Simulation summary

Compound	System	Functional	Remark	Transition level above valence band of 4H-SiC (0/-1) [eV]
C at an interstitial site near the interface between (11-20)-oriented 4H-SiC and its SiO2 overlayer	0.9 Å into the amorphous SiO2 from interface 1, bonded to 1 C + 2 Si at charge +2, bonded to 1 C + 2 Si at charge -2	HISS	one site in one model; includes a wider rearrangement of the stack; the defect moves or rebonds away from this site; the same calculation in HSE06 missed its lab check	2.73